Calculated properties

1. t-ZrO2: rigid-ion Morse (force field) (remark: doubtful) energy relative to the Pca21 structure 17.92 meV/atom
2. CoAsS in P2/m: revTPSS (remark: doubtful: it includes the strain energy of another functional's geometry) energy relative to the Pca21 structure 133.4 meV/atom